DFT results

Ta6NbW2 [C2/m]
functional: DFT-r2SCAN
Ta 5d projected DOS at the Fermi level (states/eV per Ta atom): 0.91
Nb 4d projected DOS at the Fermi level (states/eV per Nb atom): 0.84
W 5d projected DOS at the Fermi level (states/eV per W atom): 0.53

Pb2IBrF2 [P4mm]
functional: DFT-HSE06
calculated smallest direct band-gap energy Eg,dir: 3.00 eV
calculated band-gap energy (incl. SOC): 2.57 eV
calculated smallest same-k valence-to-conduction gap with SOC: 2.60 eV

SrCuOSe [P6_3mc]
functional: DFT-r2SCAN
worst-axis ρ0λ: 136 ×10⁻¹⁶ Ω m²
current spin polarisation P: -39 %

C13H8ClCuN5O [P21/m]
functional: r2SCAN+rVV10 shifted to the HSE06 gap
n (λ = 589 nm, E at 30° to a): 1.56
n (E ∥ b, λ = 589 nm): 2.00
n (λ = 589 nm, E at 25° to c): 2.10